DFT results

| Crystal | System | Method | Remark | ω_max of the defect (harmonic, host fixed) [cm-1] | net Bader charge of that fluorine atom [e] |
|---|---|---|---|---|---|
| O-site F dopant in a-InGaZnO4 | charge -1, as a fluoride ion, with two electrons trapped near it, with F bonded to Ga at 1.90 Å, In at 2.34 Å | DFT-r2SCAN | a learned potential made the glass; the ion has left its site, so it's more like an interstitial near a neutral vacancy | 399 | -0.79 |